formula, symmetry, theory, result
Cu2MgSiTeSe3, Cm, HSE06, calculated bandgap energy 1.78 eV
NaCu3TiTe4, P-43m, r²SCAN+rVV10 shifted to the HSE06 gap, α_dir(589 nm) 0.00 per μm; ideal solar cell efficiency for a 0.5 μm thick absorber with direct absorption only 13.6 %
BaMn2Al9, P6/mmm, r2SCAN, average Bader volume per Ba atom 28.0 Å3; average Bader volume per Mn atom 33.1 Å3; average Bader volume per Al atom 14.6 Å3
SrCaBi2, P4/mmm, r²SCAN+rVV10, ε_2 at 3 eV excluding the intraband (Drude) term 7.4; ε_2 at 5 eV excluding the intraband (Drude) term 7.0
Y3Ni4Ge2Si2, Immm, r2SCAN, average interband ε₂ between 800 and 2500 nm 21
Rb3Zr2P5S18, Cc, r²SCAN+rVV10, energy above the convex hull 0.0 meV per atom; cohesive energy per atom 4.05 eV/atom; D_calc 2.56 g/cm³
Ba6Bi4O, P4/mnc, HSE06, maximum absolute local magnetic moment on Bi (atomic-sphere integration) 0.19 Bohr magnetons
ScMg3Ag2, P6_3/mmc, r2SCAN, spectral width of the hyperbolic regime 0.00 eV; average interband ε₂ between 800 and 2500 nm 36